With r2SCAN+rVV10, harmonic, we obtain for PtPdTe3 (R-3m) a minimum r2SCAN phonon frequency at cell-doubling zone-boundary points (negative if imaginary) of 17 cm⁻¹, a highest zone-centre mode frequency from r²SCAN, neglecting LO–TO splitting of 204 cm⁻¹, a lowest zone-centre optical mode frequency calculated with r2SCAN (negative if imaginary) of 30 cm⁻¹, a centre of gravity of the r²SCAN vibrational density of states of 126 cm⁻¹, a zero-point vibrational energy (ZPVE) from the r2SCAN meta-GGA of 23.4 meV per atom and a r2SCAN ratio of the top to the bottom of the first phonon gap (1 if gapless) of 1.

With r2SCAN+rVV10, harmonic, we obtain for Y2SeI2 (R-3m) a minimum r2SCAN phonon frequency at cell-doubling zone-boundary points (negative if imaginary) of 14 cm⁻¹, a highest zone-centre mode frequency from r²SCAN, neglecting LO–TO splitting of 230 cm⁻¹, a lowest zone-centre optical mode frequency calculated with r2SCAN (negative if imaginary) of 61 cm⁻¹, a centre of gravity of the r²SCAN vibrational density of states of 123 cm⁻¹, a zero-point vibrational energy (ZPVE) from the r2SCAN meta-GGA of 22.8 meV per atom and a r2SCAN ratio of the top to the bottom of the first phonon gap (1 if gapless) of 1.11.